{"formula": "WRu3", "sg": "P4/mmm", "xc": "r²SCAN+SOC", "V/N [Å^3/atom]": 14.2}